First-principles data

With r²SCAN, we obtain for Co<sub>2</sub>Ir (Cm) a volume of 12.2 Å³/atom.
Calculations on Ba<sub>2</sub>MgTiO<sub>5</sub> (Ima2) with r2SCAN+U yield a density of 5.26 g/cm³ and an energy above competing phases of 122 meV/atom.
With Boltzmann equation in the hybrid HSE06, we obtain for Y<sub>3</sub>GaO<sub>6</sub> (Cmc2<sub>1</sub>) (temperature: 300) a mean lattice thermal conductivity at 300 K by the Boltzmann equation in HSE06 of 4.78 W/(m K), a lattice thermal conductivity in its worst direction at 300 K by the Boltzmann equation in HSE06 of 3.50 W/(m K), a ratio of the best direction's lattice thermal conductivity to the worst's at 300 K by the Boltzmann equation in HSE06 of 1.76, a mean width of the phonons, as a share of their frequency, at 300 K by the Boltzmann equation in HSE06 of 2.01 % and a share of the lattice thermal conductivity that is tunnelling between modes at 300 K by the Boltzmann equation in HSE06 of 9.63 %.
Calculations on TcIr3 (P63/mmc) with r²SCAN yield a root-mean-square Fermi velocity of 5.37 10⁵ m/s, a plasma frequency along a of 6.57 eV, a plasma frequency along b of 6.57 eV and a plasma frequency along c of 7.09 eV.
With r2SCAN+U, we obtain for CuNiMnO<sub>4</sub> (P4<sub>3</sub>22) (remark: without LO-TO splitting) a highest zone-center phonon of 681 cm-1.
With r2SCANh, we obtain for MgHgTe<sub>2</sub> (R3m) a calculated band gap of 1.07 eV.
Calculations on C14 TaMn<sub>2</sub> with r²SCAN yield a magnetic moment of 0.00 μB/atom.
Calculations on ZrSnSe<sub>4</sub> (Imm2) with strained cells' levels (r2SCAN, without spin-orbit coupling) yield an electrons' deformation potential of 2.9 eV.